First-principles data

[r2SCAN+rVV10] hexagonal SrP(10-10) with a cubic zinc gallate (110) overlayer: work of separation = 1.97 J/m², shortest distance across = 2.33 Å, interface dipole = 1.87 eV
[r2SCAN+rVV10] cubic germanium(100) with a tetragonal palladium sulfide (001) overlayer: work of separation = 1.59 J/m², shortest distance across = 2.31 Å, interface dipole = 0.822 eV
[r2SCAN+rVV10 with HSE06 band edges] hexagonal molybdenum phosphide (0001)/cubic magnesium aluminate (111) interface (remark: this method failed a lab check: a barrier's change between two metals on one substrate): electron barrier = 2.96 eV, hole barrier = 4.31 eV
[r2SCAN+rVV10 with HSE06 band edges] orthorhombic lanthanum indate (100)/tetragonal tin dioxide (100): valence offset (film less substrate) = 0.120 eV, conduction offset (film less substrate) = 1.62 eV